DFT results

r2SCAN+rVV10 shifted to the HSE06 gap gives Na3LaAc2Te6 (sodium lanthanum actinium telluride) in C2/m, monoclinic a refractive index in the long-wavelength limit of 2.52, an optical dielectric constant of 6.33, a refractive index at a wavelength of 589 nm of 2.80, a long-wavelength birefringence of 0.109, an optical birefringence at 589 nm of 0.157 and a direct absorption onset at α = 1 μm⁻¹ of 2.79 eV. r2SCAN+rVV10 shifted to the HSE06 gap predicts that C19H19NS in P21, monoclinic has a direct absorption onset at α = 1 μm⁻¹ of 4.09 eV, a calculated blueshift of the absorption onset from the bandgap of 0.15 eV, a direct absorption onset at α = 10 μm⁻¹ of 4.54 eV, an α_dir(589 nm) of 0.00 per μm and a limiting efficiency of a 0.5-micrometre-thick solar cell based on the direct absorption spectrum of 0.0 %. r2SCAN gives Ca4PdAu2 intermetallic in R-3m, rhombohedral an ε_1 at 633 nm of -5.4 and an imaginary permittivity ε″ at 633 nm of 8.4. r2SCAN gives Ba2Pt9Al16 intermetallic in Immm, orthorhombic a g(E_F) of 0.36 per eV per atom.